Calculated properties

With rev-vdW-DF2, we obtain for the surface reaction CH3CH(a) → CH2CH(a) + H(a) on the N termination of ε-TaN(10-11) (remark: this method missed its lab check; the barrier may be too low, as DFT didn't follow the whole path) an activation energy from the adsorbed reactant of 0.58 eV.
Calculations on the gas-phase reaction Fe(C6H6)(cod) → Fe(cod) + C6H6 (cod: 1,5-cyclooctadiene) with a collision-limit estimate on r2SCAN-D4//PBE0-D3(BJ) (remark: not checked against measurements; a ground state's spin is unsure) yield a log10 k∞ (s⁻¹), upper bound, 200 °C of -1.6, a log10 k∞ (s⁻¹), upper bound, 300 °C of 2.2 and a log10 k∞ (s⁻¹), upper bound, 400 °C of 4.9.
Calculations on the (11-24) surface of Co in P63/mmc (unreconstructed, vicinal to (0001)) with PBEsol (remark: not checked against measurements) yield an E_vac − EF of 4.41 eV. In experiments on Co (phase not stated), the work function is 5 eV (clean surface in vacuum).
Calculations on the reaction [CH3O]* + Mo(NtBu)2(NMe2)2 → NMe2* + [CH3O]Mo(NtBu)2(NMe2) (Mo(NtBu)2(NMe2)2 = bis(tert-butylimido)bis(dimethylamido)molybdenum) at a full inhibitor layer of trimethoxy(propyl)silane (bound by Si(nPr)(OMe)3 → SiC5H13O2* + CH3O*; 1.7 per nm²), less one molecule per cell, on clean (100) surface of TiN (1.78 nm² cell, gas at 10 Pa) with transition-state theory on r2SCAN+rVV10 (remark: not checked against measurements; from a constrained structure, not a true saddle; the constraint may raise the top; the products lie above the transition state; with estimated vibrations) yield a kB T² d ln k/dT for the reaction from the adsorbed state at 250 °C of 1.29 eV, a base-10 logarithm of the Arrhenius A factor for reaction from the adsorbed precursor state in s⁻¹ at 250 °C of 13.1, a base-10 logarithm of the unimolecular rate constant from the adsorbed state in s⁻¹ at 250 °C of 0.6 and a log10 of the reaction probability at 250 °C of -11.2.
With harmonic transition-state theory on rev-vdW-DF2, we obtain for the reaction TaBr2* + H* → TaBr* + HBr* on Al-terminated Al3Ta(110) (remark: this method missed its lab check on barriers) a log10 of the forward rate coefficient in s⁻¹ per surface site at 200 °C, for unit coverages of the reactants of -6.2, a log10 of the forward rate coefficient in s⁻¹ per surface site at 300 °C, for unit coverages of the reactants of -2.7, a log10 of the forward rate coefficient in s⁻¹ per surface site at 400 °C, for unit coverages of the reactants of -0.3 and a log10 of the site-normalized backward rate constant in s⁻¹ at unit coverages, 300 °C of 12.3.
Calculations on bis(ethylcyclopentadienyl)ruthenium adsorbed on a full inhibitor layer of acetic acid (bound by AcOH + OH* → C2H3O2* + H2O; 3.4 per nm²), less one molecule per cell, on W native oxide, modeled as a-WO3 with 4.1 OH/nm² (1.46 nm² cell, gas at 10 Pa) with transition-state theory on rev-vdW-DF2//r2SCAN+rVV10 (remark: not checked against measurements; its electronic state is in doubt; one patch of a glass that a learned potential made; with estimated vibrations) yield a log10 of the equilibrium fractional coverage by the intact molecule at 250 °C, ignoring reactions of -6.7.
With DD-PBE0 on HSE06 geometries, we obtain for an As dopant on a Si site next to a F interstitial defect in α-quartz silicon(IV) oxide (charge -1, spin 1/2, about C1 symmetry, nucleus: As with 4 O at 1.77 to 1.86 Å and 1 F at 1.84 Å, part of the defect and with the most spin) (remark: this charge is never the stable one; the isotropic part lacks core polarization) a ⁷⁵As isotropic hfcc of 4970 MHz and a ⁷⁵As anisotropic HFCC (A∥ − A_iso)/2 of 110 MHz.
With optB88-vdW//rev-vdW-DF2, we obtain for the reaction CH3NC(CH3)O* + O* → CH3NC(CH2)O* + OH* on Ru(10-11) (remark: not checked against measurements) a ΔrE for separately adsorbed species of 0.38 eV.